Q: What does r2SCAN give for Ge$_{2}$SiC [P3m1] (16 GPa)?
A: The atomic volume is 15.5 Å^3/atom.